First-principles data

With r²SCAN+rVV10, we obtain for monoclinic ZrO$_2$, space group P21/c, doped with lanthanum (6.25% of cation sites) and containing 1.56% compensating oxygen vacancies (film constrained in plane to the (001) net of the polar phase, biaxially strained by -3%, own lowest-energy orientation, alloy modeled by one Zr$_{30}$La$_2$O$_{63}$ SQS) a volume/cation of 34.06 Å³ and an average in-plane normal stress, (σ$_1$ + σ$_2$)/2, tension positive of -12.7 GPa.
Calculations on polar orthorhombic (space group No. 29) ZrO$_2$ co-substituted with Al (12.5% of cation sites) and Ti (6.25% of cation sites) plus compensating O-site vacancies (3.12% of O sites) (at zero stress, one Zr$_{26}$Al$_4$Ti$_2$O$_{62}$ SQS realization, spatially uniform switching, roles of polar and spacer layers exchanged) with r²SCAN+rVV10 yield a transition-state volume per cation of 33.08 Å³ and a calculated band-gap energy (at the transition state) of 3.44 eV.